HSE06 ΔSCF on r²SCAN+rVV10 geometries run on NH2- and NH-covered beta-phase Si3N4(0001) (6.0 and 6.0 per nm², respectively), Si atom (in C2H7NSi; bonded to H and N, and to 2 N of the surface) of the adsorbed product of the step N-H* + N-SiH(NMe2)2* → (N)2SiH(NMe2)* + HNMe2 (earlier: SiH(NMe2)3 binds at N-H and loses NMe2 as HNMe2), surface coverage 0.67 nm⁻² (remark: its lab check passed, but had no case like this; the product may have lower forms) finished: BE(Si 2p3/2) relative to E_vac of the surface prior to adsorption (single-line experimental calibration) = 104.86 eV, XPS chemical shift of Si 2p3/2 from the substrate component = 0.18 eV
transition-state theory on r²SCAN+rVV10 run on clean molybdenum (110) surface, reaction MoOCl4 → MoOCl3* + Cl* at a full inhibitor layer of butylphosphonic acid (bound by BuPO3H2 → PC4H10O3* + ½ H2; 5.9 per nm²), less one molecule per cell,, 1.54 nm² supercell, gas pressure 10 Pa (remark: not checked against measurements; a product has no bond to the surface, and might desorb; each molecule is taken to wait as the bound ion; from a constrained structure, not a true saddle; the inhibitors move aside, over an unknown barrier; the reference layer relaxed to a lower form; the top may be a constrained point on the way into the layer; with estimated vibrations) finished: log kb (base 10, backward reaction, s⁻¹) at 400 °C = 2.2
r²SCAN run on a-In–Ga–Zn–O with cation ratio In:Ga:Zn = 4:2:3, Ga atom (with a share of the trapped electrons; neighbours O at 1.89, 1.92 and 1.92 Å; nearest metal Zn at 2.53 Å; 1.62 Å from the defect) at an O vacancy (charge 0; the missing O was bonded to 1 In, 1 Ga and 1 Zn; nearest metals Ga at 1.6 Å, Zn at 1.7 Å, In at 2.3 Å, In at 3.0 Å and Zn at 3.1 Å) (remark: a learned potential made the glass) finished: additional s electron count in the atom's sphere compared with its defect-free value = 0.10
CCSD(T)//ωB97X-D3(BJ) run on the gas-phase dissociative ionization e⁻ + GeHF → GeF⁺ + H + 2 e⁻ (remark: not checked against measurements) finished: thermodynamic threshold energy at 0 K = 10.34 eV